Zn3NiO4 [Cmc2_1] by r2SCAN+U -> largest local moment 1.66 μ_B, magnetization 0.00 T, energy of the lowest non-ferromagnetic order relative to the ferromagnetic state -2 meV per magnetic atom